Computed values

lithium actinium arsenide (Li$_3$AcAs$_2$) (P-3m1, No. 164) was studied in r2SCAN meta-GGA, where its volume equals 20 Å³ per atom.

indium gallium aluminum nitride (InGa$_3$Al$_4$N$_8$) (R3m, No. 160) was studied in DFT (PBEsol), where its theoretical smallest direct gap equals 1.228 eV.

Within DFT (PBEsol), La$_{12}$AlSn$_3$ intermetallic (P4/mmm, No. 123) is found to have a theoretical band gap of 0.0 eV.

CaLaLiIn intermetallic (P4$_2$/mmc, No. 131) was studied in r2SCAN meta-GGA, where its density equals 4.175 g/cm³ and its mean distance to the nearest neighbour equals 3.387 Å.